Calculated properties

- ZnVF5 in C2/c, No. 15, O dopant on a F site (site 1 of 3), O doping level: 10%: PBEsol total magnetic moment per cell 3 μ_B, max. atomic spin moment ms 1.208 μ_B
- Ti3SiO8 in Cm, No. 8, neutral Ti-site vacancy (4-fold site), supercell size: 36 atoms: r2SCAN total magnetic moment per cell 4 μ_B, max. atomic spin moment ms 1.253 μ_B
- In4GaAl3N8 in Cm, No. 8, neutral Al-site vacancy (site 2 of 3), supercell size: 32 atoms: r2SCAN+rVV10 (remark: doubtful: the cell, or its vacuum, may be too small for this result) total magnetic moment per cell 1 μ_B, max. atomic spin moment ms 0.699 μ_B
- tetragonal zirconium oxide, Cd dopant on a Zr site, sublattice concentration 1/16: r2SCAN+D3(BJ)-ATM total magnetic moment per cell 2 μ_B, max. atomic spin moment ms 0.233 μ_B
- Hg4Se3Te in Pmn21, No. 31, neutral Hg-site vacancy (site 1 of 3), supercell size: 32 atoms: AM05 (remark: doubtful: the moment doesn't fit the electron count, so bands are partly filled on this k-mesh) total magnetic moment per cell 1.121 μ_B, max. atomic spin moment ms 0.053 μ_B
- palmierite-type Ba3P2O8, Sc dopant on a Ba site (6-fold site), Sc doping level: 16.7%: vdW-DF2 total magnetic moment per cell 1 μ_B
- CsFeMo2O8 in P-3, neutral Li interstitial, 36-atom cell: PBEsol (remark: not the ground state) total magnetic moment per cell 14 μ_B, max. atomic spin moment ms 3.759 μ_B
- β-gallia in C2/m, No. 12, Ni dopant on a Ga site (6-fold site), Ni doping level: 8.33%: r2SCAN+rVV10 total magnetic moment per cell 1 μ_B, max. atomic spin moment ms 0.869 μ_B
- RbAlSbH in R3m, No. 160, neutral H-site vacancy, supercell size: 32 atoms: PBEsol total magnetic moment per cell 1 μ_B, max. atomic spin moment ms 0.196 μ_B
- Zr2TiGeO8 in P2, No. 3, Sb dopant on a Ge site, sublattice concentration 1/4: WC total magnetic moment per cell 0.998 μ_B, max. atomic spin moment ms 0.194 μ_B
- ZnWO4 (zinc tungstate) in P2/c, No. 13, P dopant on a Zn site, sublattice concentration 1/8: r2SCAN+rVV10 total magnetic moment per cell 1 μ_B
- MnCr2Se4 in P-1, No. 2, neutral H in an interstitial position, supercell size: 28 atoms: r2SCAN total magnetic moment per cell 1 μ_B, max. atomic spin moment ms 4.176 μ_B
- NaLiSiH6 in P312, No. 149, neutral H-site vacancy, supercell size: 72 atoms: PBEsol total magnetic moment per cell 0.926 μ_B, max. atomic spin moment ms 0.043 μ_B
- Ba2La2NiTe2O12 in R-3, No. 148, neutral interstitial Ni, supercell size: 38 atoms: r2SCAN+rVV10 (remark: doubtful: the moment doesn't fit the electron count, so bands are partly filled on this k-mesh) total magnetic moment per cell 4.152 μ_B, max. atomic spin moment ms 1.474 μ_B
- RbNa2TaSe4 in I-42m, No. 121, P dopant on a Se site, sublattice concentration 1/16: r2SCAN total magnetic moment per cell 0.999 μ_B, max. atomic spin moment ms 0.283 μ_B
- InGa3P3Sb in P3m1, Zn substituting for Ga (next to 1 P and 3 Sb), 1 in 12: r2SCAN (remark: doubtful: the moment doesn't fit the electron count, so bands are partly filled on this k-mesh) total magnetic moment per cell 0.556 μ_B, max. atomic spin moment ms 0.070 μ_B
- CsSrF3 in Pm-3m, K substituting for Sr, 1 in 8: PBEsol total magnetic moment per cell 0.996 μ_B, max. atomic spin moment ms 0.142 μ_B
- In3GaAl3N7 in R3m, No. 160, neutral In-site vacancy (site 3 of 3), supercell size: 42 atoms: r2SCAN total magnetic moment per cell 3 μ_B, max. atomic spin moment ms 0.602 μ_B
- ScSi2TaO8 in I-4, No. 82, Zr dopant on a Sc site, sublattice concentration 1/4: PBEsol total magnetic moment per cell 1 μ_B, max. atomic spin moment ms 0.127 μ_B
- IrCo in R3m, No. 160, Ru dopant on a Co site (site 4 of 4), Ru doping level: 6.25%: r2SCAN (remark: not the ground state; doubtful: differences from other cells or methods may come from unequal k-meshes, smearings or other settings) total magnetic moment per cell 33.24 μ_B
- K2CdSn in Cmcm, No. 63, neutral Sn-site vacancy, supercell size: 32 atoms: LDA (remark: doubtful) total magnetic moment per cell 0.000 μ_B
- Ga3AlN4 in Pmm2, No. 25, Si dopant on a N site (next to 1 Al and 3 Ga), sublattice concentration 1/16: PBEsol total magnetic moment per cell 1 μ_B, max. atomic spin moment ms 0.223 μ_B
- Ba2LaRuO6 in P-1, Cl substituting for O (site 1 of 3), 1 in 24: PBEsol (remark: not the ground state) total magnetic moment per cell 11 μ_B, max. atomic spin moment ms 1.528 μ_B
- ScInN2 in P-4m2, No. 115, neutral Sc-site vacancy, supercell size: 32 atoms: OFR2 total magnetic moment per cell 3 μ_B, max. atomic spin moment ms 0.478 μ_B
- SnPS3 in P21/c, No. 14, Te dopant on a P site, sublattice concentration 1/8: PBEsol total magnetic moment per cell 1 μ_B, max. atomic spin moment ms 0.249 μ_B
- Hg2NBr (bromide of Millon's base) in P63/mmc, No. 194, S dopant on a Br site (11-fold site), sublattice concentration 1/8: LDA total magnetic moment per cell 1 μ_B, max. atomic spin moment ms 0.869 μ_B
- Mn3B2 in P4/mbm, No. 127, neutral B-site vacancy, supercell size: 40 atoms: PBEsol (remark: doubtful) total magnetic moment per cell 28.49 μ_B
- Gd2Cl3 (gadolinium sesquichloride) in C2/m, No. 12, neutral interstitial Gd, supercell size: 30 atoms: CAM-B3LYP total magnetic moment per cell 94 μ_B, max. atomic spin moment ms 7.541 μ_B
- Ga2Se5 in I4/m, No. 87, Sn dopant on a Ga site, sublattice concentration 1/8: LDA (remark: doubtful) total magnetic moment per cell 0.006 μ_B, max. atomic spin moment ms 0.001 μ_B
- Cs2RbGaF6 in Fm-3m, No. 225, Se dopant on a F site, sublattice concentration 1/18: LDA total magnetic moment per cell 1 μ_B, max. atomic spin moment ms 0.919 μ_B
- K3MoO3F3 in R3, Ta substituting for Mo, 25% Ta: r2SCAN total magnetic moment per cell 1 μ_B, max. atomic spin moment ms 0.333 μ_B
- Mg3MoO6 in R-3, No. 148, Ta dopant on a Mo site (site 1 of 2), sublattice concentration 1/4: rSCAN total magnetic moment per cell 1 μ_B, max. atomic spin moment ms 0.072 μ_B